First-principles data

Task: estimate the r²SCAN result for a Zn atom (bonded to 4 O; 3.64 Å from the defect) at an O vacancy holding two H (charge 0; as two H on metals; the missing O was bonded to 2 In, 1 Ga and 1 Zn; nearest metals Ga at 2.1 Å, In at 2.2 Å, Zn at 2.3 Å, In at 2.5 Å and Zn at 3.2 Å) in amorphous InGaZnO4 (remark: such values missed their lab check; a learned potential made the glass).
Answer: electric quadrupole interaction constant C_Q(⁶⁷Zn) -21.5 MHz and asymmetry parameter of the nuclear quadrupole interaction 0.80